PBEsol run on ReFe in C2/m finished: mean distance from the Re site to its 12 nearest neighbours = 2.600 Å